orthorhombic tridymite (silica) in C2221 | PBE | electron effective mass m*: 0.55 mₑ; vs experimental value: SiO2 (amorphous): electron mass = 0.5 m_e (film, tunnelling effective mass, thermally grown thin oxide, Fowler-Nordheim tunnelling)
F4KNaNi in I4mm, -1% strain applied along the [110] axis | PBEsol | average volume per atom: 13.8 Å3/atom